Simulation summary

SiH3N(CH3)2 adsorbed on Si-terminated IrSi(011) (axes b < a < c) precovered with 5.1 F per nm², 1.57 nm² cell by rev-vdW-DF2 (remark: this method missed its lab check on clean surfaces; it may split as it lands; a pose with a barely broken bond is lower; an adsorbed state may be short-lived) -> change in adsorption energy from the clean surface (positive if weaker) 0.33 eV
aluminum nitride (AlN), Hg atom occupying an Al lattice site, charge 0, spin 1/2, about C3v symmetry, nucleus: N with 4 Al at 1.91 to 1.92 Å, 5.25 Å from the atom with the most spin by PBEsol on HSE06 geometries -> isotropic ¹⁴N hyperfine coupling a 4.55 MHz, axial ¹⁴N hyperfine coupling b (A∥ = a + 2b) 1.64 MHz, quadrupole coupling eQVzz/h of ¹⁴N 0.25 MHz, net spin on the atom (in its Voronoi cell) 0.033 electrons
OH-terminated α-cristobalite SiO2(101) with 4.9 OH nm⁻² as single silanols, reaction O-SiH(NMe2)(OH)* + H2O → O-SiH(OH)2* + HNMe2 (co-reactant's ligand exchange; following O-H* + SiH(NMe2)3 → O-SiH(NMe2)2* + HNMe2 and then O-SiH(NMe2)2* + H2O → O-SiH(NMe2)(OH)* + HNMe2; the grafted Si is bonded to one O of the surface), A_cell = 1.63 nm² by RPBE//r2SCAN+rVV10 (remark: r2SCAN+rVV10 missed its lab check on barriers; a higher saddle may lie on the way) -> activation barrier (from the adsorbed state) 0.84 eV, transition-state energy (relative to the separated reactants) 0.38 eV
Co substituting for Si at the (101) twin boundary in MnP-type NiSi, one solute atom per 1.01 nm² by DFT (PBEsol) (remark: not checked against measurements; the solute relaxes over 1 Å off that site) -> segregation energy from a substitutional site in bulk NiSi (negative if bound) (most stable site) -0.27 eV
isolated Ti adatom on a freestanding 2H-phase WSe2 monolayer biaxially stretched by 4% by hybrid DFT (HSE06) (remark: a charge is only barely stable) -> most stable charge with Fermi level in mid gap 1 e, highest stable charge 2 e, lowest stable charge 0.00 e
HCl-dosed β-Si3N4(0001) (2.7 nm⁻² HCl on 6.0 nm⁻² NH2 and 6.0 nm⁻² NH), one impact of a neutral 25 eV Ar atom, incident along the normal, on a line that passes 1.67 Å from Cl 1.9 Å above the top and 1.51 Å from H 0.5 Å above the top, slab at 0 K by r2SCAN molecular dynamics (remark: one trajectory, not a mean) -> greatest depth of the Ar (below the host's highest atom, negative above it) 1.30 Å, closest approach of the projectile to any Cl atom 2.07 Å, closest approach of the projectile to any H atom 1.60 Å, closest approach of the projectile to any N atom 1.96 Å, closest approach of the projectile to any Si atom 2.41 Å, greatest recoil energy of any of the slab's Si atoms 0.96 eV
pristine platinum (111) substrate, surface Pt atom (bonded to H and 9 Pt, and to B of the adsorbate; 0.1 Å above the adsorbate-free surface's top heavy atom; one of 2 alike) beside reacted B2H6 (split into B2H3 (on Pt) and 3 × H (on Pt)), coverage 0.94 × 10¹⁴ cm⁻² by r2SCAN on r2SCAN+rVV10 geometries (remark: other products may be lower) -> Bader charge of Pt (ground state) -0.20 e, Bader charge of Pt (with the core hole, counting its charge) -0.11 e
Mg substituting for Al at the (211) twin boundary in θ-CuAl2, 2.71 solute atoms per nm² by PBEsol + Landauer transport (remark: the same calculation in r2SCAN missed its lab check on pure metals' clean boundaries; may include another fault beside the boundary; may not be converged) -> specific resistance added to the clean boundary's 0.108 fΩ m², specific resistance 0.975 fΩ m², mean electron reflection probability 49.0 %, Landauer conductance per area 0.5031 ×10¹⁵ S/m²
OH adsorbed on TiN(111), with a full layer of F in the places of the next N, coverage 1.08 per nm², reacted: split into O (on Ti) and HF (with F from the surface, unbound), 1 O-H bond opened by rev-vdW-DF2 (remark: not checked against measurements; an idealized termination; other products may be lower) -> reactive adsorption energy from the gas (negative if exothermic) -3.86 eV
adsorbed HCOO on the (100) surface of iridium, slab cell with a surface area of 1.19 nm² by rev-vdW-DF2 (remark: at best metastable in rev-vdW-DF2; a forced packing, past saturation) -> mean formation energy per adsorbate (11.8 per nm², against H2O(g), CH4(g) and H2(g)) 2.41 eV
scandium trialuminide (Al3Sc) (Pm-3m), magnesium atoms randomly occupying aluminum lattice sites, 5.8 defects per 100 lattice sites, i.e. 8% of the Al sublattice by DFT (PBEsol) -> density 3.02 g/cm³, volume change from the perfect crystal with as many sites (uncertain by 0.5 points or more) 1.7 %
non-polar orthorhombic (Pbcn) HfO2 with N on 1.56% of the anion sites and H on 1.56% of the anion sites, relaxed lattice, Hf32O62NH simulation cell by r2SCAN+rVV10 (remark: not checked against measurements) -> energy relative to the polar Pca21 phase 79.2 meV per formula unit
interstitial Be in amorphous W39Si23N38, geometry-optimized from the largest cavities, site average by RPBE on r2SCAN geometries (remark: the same calculation in r2SCAN missed its lab check; a learned potential made the glass; the glass settled further at some sites; single hops understate the barrier to diffusion) -> barrier of the easiest single hop 0.92 eV, solution energy at the easiest hop's saddle (against bulk Be) 0.31 eV
gallium arsenide (GaAs), Ga-on-As antisite defect neighboring a H interstitial, charge 0, spin 1/2, about Cs symmetry, nucleus: As with 4 Ga at 2.44 to 2.46 Å, 4.11 Å from the atom with the most spin, mean of 2 alike by r2SCAN on HSE06 geometries -> quadrupole coupling eQVzz/h of ⁷⁵As 11.5 MHz, net spin on the atom (in its Voronoi cell) 0.038 electrons
GeSe (amorphous), reaction Ge-Ge + H2 → Ge-H + H-Ge of one molecule with one Ge-Ge bond, one typical bond, r = 2.55 Å, attacked Ge with CN_Se = 2 and CN_Ge = 2, leaving Ge with CN_Se = 3 and CN_Ge = 1, leaving-atom angles to the bond 105°/115°/132° by r2SCAN+rVV10 (remark: barely checked against measurements; a learned potential made the glass; other bonds change too; probably about 0.2 eV too low, to judge by coupled cluster on molecules; a higher saddle may lie on the way) -> activation barrier (from the molecule's lowest state beside the bond) 1.10 eV
(100) surface of Si0.5Ge0.5 in the 2×1 reconstruction with one F at each end of every dimer, etch step (*GeF)(*Si)2SiF + F2(g) → (*GeF)(*Si)SiF2 + *SiF (F2 breaking the Si-Si back bond), target Si bound before the step to F at 1.59 Å, Ge at 2.47 Å and two Si neighbours at 2.35 and 2.35 Å, 2.35 Å bond severed, in-plane cell area 1.22 nm² by r2SCAN+rVV10 (remark: one random arrangement of the alloy) -> change in the cell's outward dipole (after the step, with any gaseous product gone, from the surface before the step) -0.03 e Å